## tetragonal In2GeTe [I-42d, tetragonal]
hybrid DFT (HSE06) results
cell parameter a: 6.397 Å
lattice parameter c: 12.83 Å
mass per unit volume: 5.440 g/cc
average nearest-neighbor distance: 2.702 Å
minimum atomic pair distance r_min: 2.623 Å